Crystal; Case; Functional; Remark; Result
amorphous InGaZnO₄ with a low mass density of 5.24 g cm⁻³; O atom (neighbours Zn at 1.99 Å (which has 4 O), Zn at 2.08 Å (4 O), In at 2.10 Å (5 O), In at 2.19 Å (6 O)), sample 6, generated by quenching, no defect introduced, smeared by 1 eV, energy axis anchored to the peak position measured for ZnO; r2SCAN with half a core hole; "not checked against measurements; a learned potential made the glass"; "maximum cross-section σ_max of the 1st of 2 O K-edge absorption peaks 1.27 Mb; O K-edge XAS peak cross-section (peak 2 of 2) 0.84 Mb"
non-crystalline In–Ga–Zn oxide with [In]:[Ga]:[Zn] = 2:3:1; "O atom (neighbours Ga at 1.76 Å (which has 3 O), In at 2.06 Å (6 O), Zn at 2.17 Å (5 O); 3.11 Å from the defect) at an O vacancy (charge +2; the missing O was bonded to 2 In and 2 Ga; nearest metals Ga at 2.4 Å, In at 2.5 Å, Ga at 2.6 Å, In at 2.9 Å and In at 3.6 Å), broadening width 1 eV, energies corrected to reproduce the experimental peak in ZnO"; r2SCAN with half a core hole; "not checked against measurements; a learned potential made the glass"; "maximum cross-section σ_max of the 1st of 4 O K-edge absorption peaks 0.82 Mb; O K-edge XAS peak cross-section (peak 2 of 4) 0.82 Mb; absolute height of the 3rd of 4 oxygen K-edge absorption peaks 0.97 Mb; absolute height of the 4th of 4 oxygen K-edge XAS peaks 0.51 Mb"
amorphous InGaO_x (In/Ga = 2/1); "O atom (neighbours Ga at 1.93 Å (which has 6 O), Ga at 2.02 Å (5 O), In at 2.22 Å (6 O), In at 2.23 Å (6 O); 3.0 Å from the defect) at an O vacancy (charge +2; the missing O was bonded to 2 In and 1 Ga; nearest metals Ga at 2.0 Å, In at 2.2 Å, In at 2.6 Å, In at 3.0 Å and Ga at 3.4 Å), broadening width 1 eV, energies corrected to reproduce the experimental peak in ZnO"; r2SCAN with half a core hole; "not checked against measurements; a learned potential made the glass"; "maximum cross-section σ_max of the 1st of 3 O K-edge absorption peaks 0.79 Mb; O K-edge XAS peak cross-section (peak 2 of 3) 0.73 Mb; absolute height of the 3rd of 3 oxygen K-edge absorption peaks 1.44 Mb"
non-crystalline In–Ga–Zn oxide with [In]:[Ga]:[Zn] = 2:1:3; "O atom (neighbours Ga at 1.84 Å (which has 4 O), Zn at 2.01 Å (3 O), Zn at 2.07 Å (4 O), In at 2.23 Å (6 O); 2.29 Å from the defect) at an O vacancy (charge +2; the missing O was bonded to 1 Ga and 2 Zn; nearest metals Zn at 2.0 Å, Ga at 2.4 Å, Zn at 2.7 Å, Zn at 2.8 Å and Ga at 3.3 Å), broadening width 1 eV, energies corrected to reproduce the experimental peak in ZnO"; r2SCAN with a full core hole; "not checked against measurements; a learned potential made the glass; includes a lasting rearrangement of the glass"; "maximum cross-section σ_max of the 1st of 2 O K-edge absorption peaks 1.01 Mb; O K-edge XAS peak cross-section (peak 2 of 2) 1.08 Mb"